Computed values

## CaNdNi₂ (space group No. 160)
r²SCAN, with faces that a learned potential relaxed and DFT didn't results
E_form of a 5 nm particle from MLFF-relaxed slabs not re-relaxed in DFT: -0.015 eV atom⁻¹